Calculated properties

DFT-HSE06 gives BaSrHf2O6 (space group R3m, no. 160) (on the lattice of BaSrTi2O6) a calculated smallest direct gap of 5.481 eV.

DFT-HSE06 predicts that Cd5Hg2STe6 (space group Cm) (-2.4% biaxial strain in the (001) plane) has a calculated smallest direct gap of 0.961 eV, an energy relative to the unstrained cell of 6.783 meV/atom and a mean in-plane stress, positive in tension of -1.365 GPa.

DFT-HSE06 predicts that SnGe3Se2Te2 (space group R3m, no. 160) (-2.25% uniaxial strain along [1-100], other dimensions held) has a calculated smallest direct gap of 0.650 eV.

HSE06+D3 predicts that TiPt2S3Se3 (space group P3m1) has a calculated smallest direct gap of 0.970 eV.

DFT (LDA) gives C2H6N4S2 (space group P21/c) a calculated smallest direct gap of 1.757 eV.

evGW0@PBEsol predicts that SnBrI (space group Pnma, no. 62) (+1.5% biaxial strain in the (001) plane, other dimensions held) has a calculated smallest direct gap of 3.453 eV.

vdW-DF-cx predicts that ScTlSe2O8 (space group P-3m1, no. 164) has a calculated smallest direct gap of 3.537 eV.

DFT-HSE06 gives Li2MoS4 (space group Fd-3m, no. 227) a calculated smallest direct gap of 1.618 eV and a hole mass (harmonic mean over directions) of 0.630 m_e.

GLLB-SC predicts that calcite-type indium orthoborate (+1% uniaxial strain along [1-100]) has a calculated smallest direct gap of 5.651 eV.

GW (G0W0 from HSE06) predicts that C10H10Br4N2Pt (space group C2/m) has a calculated smallest direct gap of 3.039 eV.

HSE06+D3(BJ) gives InGeS3 (space group C2/m, no. 12) (at 1 GPa) a calculated smallest direct gap of 1.772 eV.

DFT-HSE06 predicts that vacancy-ordered double perovskite potassium hexachlorostannate(IV) (space group Fm-3m, no. 225) has a calculated smallest direct gap of 3.781 eV.

r²SCAN+D4+SOC gives C12H8AuN5O3 (space group C2, no. 5) (+1.5% biaxial strain in the (001) plane) a calculated smallest direct gap of 1.476 eV.

r²SCAN0 gives ScHSSe (space group Cmc21) a calculated smallest direct gap of 3.511 eV.

DFT (LDA) predicts that ordered Sc2Te0.5Se2.5 (space group C2, no. 5) has a calculated smallest direct gap of 0.883 eV.

DFT-HSE06 predicts that TeSe3O (space group P1, no. 1) has a calculated smallest direct gap of 1.988 eV.